{"compound": "AgInSTe", "space_group": "R3m", "method": "r2SCAN meta-GGA", "formation enthalpy [eV/atom]": -0.32}
{"compound": "GePt2SiSr", "space_group": "P4/nmm", "method": "vdW-DF-cx", "remark": "doubtful: it includes the strain energy of another functional's geometry", "formation enthalpy [eV/atom]": -0.88}
{"compound": "K2O6TiZr", "space_group": "P2/m", "system": "(2,2) superlattice", "method": "DFT (PBEsol)", "formation enthalpy [eV/atom]": -2.46}
{"compound": "TiMgGa", "space_group": "P63/mmc", "method": "DFT (PBEsol)", "formation enthalpy [eV/atom]": -0.20}
{"compound": "InPbPt10", "space_group": "Pmmm", "method": "DFT (PBEsol)", "formation enthalpy [eV/atom]": -0.12}
{"compound": "AgAuC4Rb2", "space_group": "P-4m2", "system": "(2,2) superlattice", "method": "HSE06 hybrid DFT", "formation enthalpy [eV/atom]": 0.26}
{"compound": "NbCd3", "space_group": "Pm-3m", "method": "DFT-LDA", "formation enthalpy [eV/atom]": 0.08}
{"compound": "In2BrCl", "space_group": "Pmmn", "system": "2 + 2 superlattice", "method": "DFT-LDA", "remark": "doubtful: it includes the strain energy of another functional's geometry", "formation enthalpy [eV/atom]": -0.85}
{"compound": "AlBi4InSr2", "space_group": "Pmma", "system": "(2,2) superlattice", "method": "DFT-LDA", "remark": "doubtful: it includes the strain energy of another functional's geometry", "formation enthalpy [eV/atom]": -0.46}
{"compound": "CuNiP4U2", "space_group": "P-4m2", "system": "(1,1) superlattice", "method": "DFT (PBEsol)", "formation enthalpy [eV/atom]": -0.74}
{"compound": "Co2Fe2Ni3Pd3", "space_group": "Pm", "system": "(1,1) superlattice", "method": "SevenNet-l3i5 (machine-learned potential)", "formation enthalpy [eV/atom]": 0.08}
{"compound": "CuIrTi2Zr2", "space_group": "P4/mmm", "system": "(1,1) superlattice", "method": "HSE06 hybrid DFT", "remark": "doubtful: it includes the strain energy of another functional's geometry", "formation enthalpy [eV/atom]": -0.45}